Simulation summary

r2SCAN+U gives zinc-blende CoO a density of 5.23 g/cm³ and an energy above competing phases of 11 meV/atom. Experiment gives CoO (rock salt, Fm-3m) a density of 6.433 g/cm³ (300 K, X-ray density).

r2SCAN gives VCr3Al2 (space group P-3m1) an energy of formation of -0.18 eV/atom.

r2SCAN predicts that CaCu₂O₃ (space group No. 15) has a net moment of 0.00 μB/atom.

r2SCAN gives Ba₂Al₂Se₅ (space group No. 15) a theoretical least direct gap of 3.32 eV.

r2SCAN predicts that Sr2MgMn2As2O2 (space group I4/mmm) has an energy of formation of -1.85 eV/atom.

r2SCAN+U predicts that CuZnO2 (space group Pna21) has a bulk modulus of 128 GPa.

r2SCAN predicts that Ba₃Mo₂O₇ (space group No. 139) has a strongest hopping in the frontier d bands of 0.422 eV, a spread of the frontier d orbitals' levels of 0.19 eV, a width W of the frontier d bands of 3.36 eV and a dimensions in which the strong hoppings join the ions of 2.

r2SCAN+rVV10 gives ZrWS5 (space group Pmn21) an energy of formation of -1.16 eV/atom.